According to r2SCAN meta-GGA, a near-interface O vacancy complexed with 2 H atoms at SiO2/GaN(1-100) (within non-crystalline SiO2, 0.7 Å from interface no. 1) (remark: one site in one model; this method missed its lab check) has a N–H interatomic distance, q = +2 of 1.021 Å, a nitrogen–hydrogen harmonic stretching wavenumber, charge state +2 of 3442 1/cm, an anharmonic N–H stretch-mode frequency at charge state +2 of 3297 1/cm, a harmonic N-D stretch wavenumber at charge state +2 of 2515 1/cm and an anharmonic N-D stretch wavenumber at charge state +2 of 2437 1/cm.